Computed values

N12 predicts that CuO<sub>3</sub>Ta (space group R-3c, no. 167) has a formation energy of -2.01 eV per atom.